We ran PBE+D3(BJ) on Ta2Mo2O11 (space group R-3m) (uniaxial strain ∥ [11-20]: +2.25%) and found that its E_strain is 2.798 meV atom⁻¹ and its axial stress under uniaxial loading (tensile positive) is 2.616 GPa.
We ran DFT-LDA on MoSSe (space group P63mc) (biaxially strained by +2.25% in the (0001) plane) and found that its E_strain is 14.10 meV atom⁻¹ and its mean biaxial stress (tension positive) is 5.536 GPa.
When BaSrHfTiO6 (space group Pmmm) (-1% uniaxial strain along [001]) is calculated with GGA-PBEsol, the E_strain is 1.128 meV atom⁻¹ and the axial stress under uniaxial loading (tensile positive) is -2.730 GPa.
When W2Mo (space group P-3m1) (biaxially strained by -0.75% in the (0001) plane) is calculated with PET-MAD-S 1.6 (machine-learned potential), the E_strain is 2.181 meV atom⁻¹ and the mean biaxial stress (tension positive) is -2.948 GPa.